monoclinic Ag₃Cu₃Zn₂ [Pm] | DFT-r2SCAN | lightness (L*) 93 | a* coordinate in CIELAB color space -2 | CIELAB b* 16 | C* (CIELAB color) 16
rhombohedral Ga₂LaPd [R3̄m] | DFT-r2SCAN | lightness (L*) 73 | a* coordinate in CIELAB color space 6 | CIELAB b* -2 | C* (CIELAB color) 7
cubic BaLa₃Mn₄O₁₂ [Im3̄m] | r2SCAN+U | lightness (L*) 46 | a* coordinate in CIELAB color space 13 | CIELAB b* 28 | C* (CIELAB color) 31
monoclinic Ni₂Se₂TaTe [P2₁/m] | r2SCAN+rVV10 | lightness (L*) 68 | a* coordinate in CIELAB color space 0.00 | CIELAB b* -2 | C* (CIELAB color) 2
La4Zn3Bi8 [I-42m] | r2SCAN+rVV10 | lightness (L*) 77 | a* coordinate in CIELAB color space 2 | CIELAB b* -1 | C* (CIELAB color) 2
trigonal Nb₃V₂W₄ [P3̄m1] | DFT-r2SCAN | lightness (L*) 81 | a* coordinate in CIELAB color space 1 | CIELAB b* 1 | C* (CIELAB color) 1
Ni3In [I4/mmm] | DFT-r2SCAN | lightness (L*) 82 | a* coordinate in CIELAB color space 1 | CIELAB b* 10 | C* (CIELAB color) 10
monoclinic Au₂Ni₄Sn₇ [C2/m] | DFT-r2SCAN | lightness (L*) 82 | a* coordinate in CIELAB color space -1 | CIELAB b* 2 | C* (CIELAB color) 2
orthorhombic CaCu₄Si₂ [Cmmm] | DFT-r2SCAN | lightness (L*) 77 | a* coordinate in CIELAB color space 4 | CIELAB b* 9 | C* (CIELAB color) 10
tetragonal CrIrRh [I4mm] | DFT-r2SCAN | lightness (L*) 86 | a* coordinate in CIELAB color space 0.00 | CIELAB b* 2 | C* (CIELAB color) 2
orthorhombic Ga₈Ir₃Tb₃ [Immm] | DFT-r2SCAN | lightness (L*) 76 | a* coordinate in CIELAB color space 0.00 | CIELAB b* 2 | C* (CIELAB color) 2
monoclinic NiSnTe₄ [P2/m] | r2SCAN+rVV10 | lightness (L*) 82 | a* coordinate in CIELAB color space -1 | CIELAB b* 4 | C* (CIELAB color) 4
tetragonal NbPt₂Zn [P4/mmm] | DFT-r2SCAN | lightness (L*) 81 | a* coordinate in CIELAB color space -2 | CIELAB b* 5 | C* (CIELAB color) 5
tetragonal La₂LiPt₄Si₃ [P4̄m2] | DFT-r2SCAN | lightness (L*) 74 | a* coordinate in CIELAB color space 1 | CIELAB b* 8 | C* (CIELAB color) 9
orthorhombic Pd₃ScSn₂ [Cmmm] | DFT-r2SCAN | lightness (L*) 77 | a* coordinate in CIELAB color space 1 | CIELAB b* 6 | C* (CIELAB color) 6
hexagonal TiV₂ [P6₃/mmc] | DFT-r2SCAN | lightness (L*) 83 | a* coordinate in CIELAB color space -1 | CIELAB b* 4 | C* (CIELAB color) 4